Calculated properties

Within DFT-r2SCAN, Heusler Ru2TiGa (space group Fm-3m) is found to have a ħω_p of 4.65 eV, a square root of the mean-square Fermi velocity of 3.80 ×10⁵ m/s and an interconnect figure of merit ρλ of 9.06 ×10⁻¹⁶ Ω m².
AlAg14Mg (space group Amm2) was studied in DFT-r2SCAN, where its ħω_p equals 6.71 eV, its square root of the mean-square Fermi velocity equals 10.1 ×10⁵ m/s, its interconnect figure of merit ρλ equals 12.1 ×10⁻¹⁶ Ω m², its ħω_p,min equals 6.59 eV, its highest plasma frequency ωp in any direction equals 6.80 eV and its figure of merit ρλ along the optimal transport axis equals 11.8 ×10⁻¹⁶ Ω m².
Within DFT-r2SCAN, PdMnZr2 (space group P4/mmm) is found to have a ħω_p of 4.49 eV, a square root of the mean-square Fermi velocity of 4.90 ×10⁵ m/s, an interconnect figure of merit ρλ of 12.7 ×10⁻¹⁶ Ω m², a ħω_p,min of 3.87 eV, a highest plasma frequency ωp in any direction of 4.76 eV and a figure of merit ρλ along the optimal transport axis of 11.2 ×10⁻¹⁶ Ω m².
Within DFT-r2SCAN, TaNbAu2 (space group Pmma) is found to have a ħω_p of 6.06 eV, a square root of the mean-square Fermi velocity of 6.12 ×10⁵ m/s, an interconnect figure of merit ρλ of 9.04 ×10⁻¹⁶ Ω m², a ħω_p,min of 4.88 eV, a highest plasma frequency ωp in any direction of 6.81 eV and a figure of merit ρλ along the optimal transport axis of 6.87 ×10⁻¹⁶ Ω m².
Within DFT-r2SCAN, NbTaMg2N4 (space group P2/m) is found to have a ħω_p of 5.09 eV, a square root of the mean-square Fermi velocity of 6.10 ×10⁵ m/s, an interconnect figure of merit ρλ of 12.2 ×10⁻¹⁶ Ω m², a ħω_p,min of 2.60 eV, a highest plasma frequency ωp in any direction of 6.05 eV and a figure of merit ρλ along the optimal transport axis of 8.83 ×10⁻¹⁶ Ω m².
Al2MgLa3O9 (space group P-3m1) was studied in DFT-r2SCAN, where its ħω_p equals 1.59 eV, its square root of the mean-square Fermi velocity equals 1.61 ×10⁵ m/s, its interconnect figure of merit ρλ equals 33.5 ×10⁻¹⁶ Ω m², its ħω_p,min equals 1.24 eV, its highest plasma frequency ωp in any direction equals 1.74 eV and its figure of merit ρλ along the optimal transport axis equals 28.7 ×10⁻¹⁶ Ω m².
Within DFT-r2SCAN, IrFe3Nb2 (space group R-3m) is found to have a ħω_p of 2.60 eV, a square root of the mean-square Fermi velocity of 1.96 ×10⁵ m/s, an interconnect figure of merit ρλ of 15.9 ×10⁻¹⁶ Ω m², a ħω_p,min of 2.44 eV, a highest plasma frequency ωp in any direction of 2.68 eV and a figure of merit ρλ along the optimal transport axis of 15.1 ×10⁻¹⁶ Ω m².
AgCoLa5 (space group C2/c) was studied in DFT-r2SCAN, where its ħω_p equals 1.84 eV, its square root of the mean-square Fermi velocity equals 2.09 ×10⁵ m/s, its interconnect figure of merit ρλ equals 32.8 ×10⁻¹⁶ Ω m², its ħω_p,min equals 1.54 eV, its highest plasma frequency ωp in any direction equals 2.10 eV and its figure of merit ρλ along the optimal transport axis equals 25.9 ×10⁻¹⁶ Ω m².
Within DFT-r2SCAN, CuSmP2 (space group I4/mmm) is found to have a ħω_p of 5.01 eV, a square root of the mean-square Fermi velocity of 9.63 ×10⁵ m/s, an interconnect figure of merit ρλ of 20.6 ×10⁻¹⁶ Ω m², a ħω_p,min of 1.27 eV, a highest plasma frequency ωp in any direction of 6.07 eV and a figure of merit ρλ along the optimal transport axis of 14.1 ×10⁻¹⁶ Ω m².
Within DFT-r2SCAN, Ca2PtAu (space group P21/m) is found to have a ħω_p of 4.31 eV, a square root of the mean-square Fermi velocity of 6.96 ×10⁵ m/s, an interconnect figure of merit ρλ of 19.6 ×10⁻¹⁶ Ω m², a ħω_p,min of 3.42 eV, a highest plasma frequency ωp in any direction of 5.02 eV and a figure of merit ρλ along the optimal transport axis of 14.8 ×10⁻¹⁶ Ω m².
SnSc5S4 (space group I4/m) was studied in DFT-r2SCAN, where its ħω_p equals 4.09 eV, its square root of the mean-square Fermi velocity equals 5.26 ×10⁵ m/s, its interconnect figure of merit ρλ equals 16.3 ×10⁻¹⁶ Ω m², its ħω_p,min equals 3.87 eV, its highest plasma frequency ωp in any direction equals 4.51 eV and its figure of merit ρλ along the optimal transport axis equals 13.6 ×10⁻¹⁶ Ω m².
TiN (space group P63/mmc) was studied in DFT-r2SCAN, where its ħω_p equals 5.59 eV, its square root of the mean-square Fermi velocity equals 5.26 ×10⁵ m/s, its interconnect figure of merit ρλ equals 8.62 ×10⁻¹⁶ Ω m², its ħω_p,min equals 5.22 eV, its highest plasma frequency ωp in any direction equals 6.25 eV and its figure of merit ρλ along the optimal transport axis equals 7.13 ×10⁻¹⁶ Ω m². As measured, TiN (Fm-3m) has a plasma energy of 7 eV.
InIrBa4 (space group C2/c) was studied in DFT-r2SCAN, where its ħω_p equals 1.82 eV, its square root of the mean-square Fermi velocity equals 3.27 ×10⁵ m/s, its interconnect figure of merit ρλ equals 54.6 ×10⁻¹⁶ Ω m², its ħω_p,min equals 1.33 eV, its highest plasma frequency ωp in any direction equals 2.46 eV and its figure of merit ρλ along the optimal transport axis equals 35.9 ×10⁻¹⁶ Ω m².
Within DFT-r2SCAN, Ag3Mg2Sc (space group P4/mmm) is found to have a ħω_p of 5.98 eV, a square root of the mean-square Fermi velocity of 7.48 ×10⁵ m/s, an interconnect figure of merit ρλ of 11.1 ×10⁻¹⁶ Ω m², a ħω_p,min of 5.97 eV, a highest plasma frequency ωp in any direction of 5.99 eV and a figure of merit ρλ along the optimal transport axis of 11.1 ×10⁻¹⁶ Ω m².
Within DFT-r2SCAN, MnAs2 (space group Pnnm) is found to have a ħω_p of 3.46 eV, a square root of the mean-square Fermi velocity of 5.18 ×10⁵ m/s, an interconnect figure of merit ρλ of 22.4 ×10⁻¹⁶ Ω m², a ħω_p,min of 2.62 eV, a highest plasma frequency ωp in any direction of 4.45 eV and a figure of merit ρλ along the optimal transport axis of 15.1 ×10⁻¹⁶ Ω m².
HfFe4As2 (space group P42/mnm) was studied in DFT-r2SCAN, where its ħω_p equals 2.77 eV, its square root of the mean-square Fermi velocity equals 2.63 ×10⁵ m/s, its interconnect figure of merit ρλ equals 20.0 ×10⁻¹⁶ Ω m², its ħω_p,min equals 2.40 eV, its highest plasma frequency ωp in any direction equals 3.40 eV and its figure of merit ρλ along the optimal transport axis equals 14.9 ×10⁻¹⁶ Ω m².
Within DFT-r2SCAN, Cr4MgS8 (space group F-43m) is found to have a ħω_p of 0.42 eV, a square root of the mean-square Fermi velocity of 0.99 ×10⁵ m/s, an interconnect figure of merit ρλ of 357 ×10⁻¹⁶ Ω m² and a spin polarisation of the current of 100 %.
Within DFT-r2SCAN, LiZr3Ir4 (space group I4/mmm) is found to have a ħω_p of 5.02 eV, a square root of the mean-square Fermi velocity of 7.01 ×10⁵ m/s, an interconnect figure of merit ρλ of 14.4 ×10⁻¹⁶ Ω m², a ħω_p,min of 3.52 eV, a highest plasma frequency ωp in any direction of 7.13 eV and a figure of merit ρλ along the optimal transport axis of 7.51 ×10⁻¹⁶ Ω m².
SnAl2Au6 (space group C2/m) was studied in DFT-r2SCAN, where its ħω_p equals 6.35 eV, its square root of the mean-square Fermi velocity equals 9.93 ×10⁵ m/s, its interconnect figure of merit ρλ equals 12.7 ×10⁻¹⁶ Ω m², its ħω_p,min equals 5.01 eV, its highest plasma frequency ωp in any direction equals 7.03 eV and its figure of merit ρλ along the optimal transport axis equals 10.7 ×10⁻¹⁶ Ω m².
Within DFT-r2SCAN, SnZrHfC (space group P-3m1) is found to have a ħω_p of 4.87 eV, a square root of the mean-square Fermi velocity of 6.26 ×10⁵ m/s, an interconnect figure of merit ρλ of 14.8 ×10⁻¹⁶ Ω m², a ħω_p,min of 3.20 eV, a highest plasma frequency ωp in any direction of 5.52 eV and a figure of merit ρλ along the optimal transport axis of 12.2 ×10⁻¹⁶ Ω m².
Within DFT-r2SCAN, Pd4Zr3Sb4 (space group Pm) is found to have a ħω_p of 1.15 eV, a square root of the mean-square Fermi velocity of 2.39 ×10⁵ m/s, an interconnect figure of merit ρλ of 98.4 ×10⁻¹⁶ Ω m², a ħω_p,min of 0.75 eV, a highest plasma frequency ωp in any direction of 1.44 eV and a figure of merit ρλ along the optimal transport axis of 68.2 ×10⁻¹⁶ Ω m².
Co3Y2Si (space group P63/mmc) was studied in DFT-r2SCAN, where its ħω_p equals 2.49 eV, its square root of the mean-square Fermi velocity equals 2.72 ×10⁵ m/s, its interconnect figure of merit ρλ equals 24.3 ×10⁻¹⁶ Ω m², its ħω_p,min equals 2.11 eV, its highest plasma frequency ωp in any direction equals 3.12 eV and its figure of merit ρλ along the optimal transport axis equals 18.5 ×10⁻¹⁶ Ω m².
Within DFT-r2SCAN, Rh4CoV4 (space group I4/mmm) is found to have a ħω_p of 3.08 eV, a square root of the mean-square Fermi velocity of 2.31 ×10⁵ m/s, an interconnect figure of merit ρλ of 13.3 ×10⁻¹⁶ Ω m², a ħω_p,min of 2.82 eV, a highest plasma frequency ωp in any direction of 3.54 eV and a figure of merit ρλ along the optimal transport axis of 10.4 ×10⁻¹⁶ Ω m².
Within DFT-r2SCAN, Fe2CuGa (space group I4/mmm) is found to have a ħω_p of 6.18 eV, a square root of the mean-square Fermi velocity of 7.15 ×10⁵ m/s, an interconnect figure of merit ρλ of 10.7 ×10⁻¹⁶ Ω m², a ħω_p,min of 5.96 eV, a highest plasma frequency ωp in any direction of 6.60 eV and a figure of merit ρλ along the optimal transport axis of 10.7 ×10⁻¹⁶ Ω m².